Q: What does PBEsol give for CuAu-ordered Ga2PAs (space group P-4m2) (-1% biaxial strain in the (001) plane) (remark: doubtful: the k-mesh, or the interpolation on it, may be too coarse)?
A: The static dielectric constant κ is 14.0.

Q: What does PBEsol give for CaC2 (space group I4/mmm) (-3.6% biaxial strain in the (110) plane, other dimensions held)?
A: The static dielectric constant κ is 10.1.

Q: What does PBEsol give for MgPbS2 (space group Pmc21)?
A: The static dielectric constant κ is 15.7.

Q: What does PBEsol give for SrSbAsO6 (space group P-31m)?
A: The static dielectric constant κ is 10.1.

Q: What does PBEsol give for GeSi3O8 (space group Cmmm)?
A: The static dielectric constant κ is 11.5.

Task: estimate the PBEsol result for MgSnC2N4 (space group R-3m).
Answer: static dielectric constant κ 33.3

Task: estimate the PBEsol result for CaN6 (space group P21/m).
Answer: static dielectric constant κ 8.6

Task: estimate the PBEsol result for potassium trisulfide (space group Cmc21) ([100] axis strained by +2.4%, remaining dimensions unchanged).
Answer: static dielectric constant κ 7.8

Task: estimate the PBEsol result for lithium iodate (space group P63).
Answer: static dielectric constant κ 8.9
Measurements on LiIO3 (P63) find a static permittivity of 6.6 (for longitudinal-wave transducer element).

Q: What does PBEsol give for Cu2GaAlO4 (space group P-3m1)?
A: The static dielectric constant κ is 10.0.

Task: estimate the PBEsol result for NaCd2GaO4 (space group I-42m) (remark: doubtful).
Answer: static dielectric constant κ 9.2

Task: estimate the PBEsol result for Ca2BiI (space group R-3m) (remark: doubtful).
Answer: static dielectric constant κ 15.4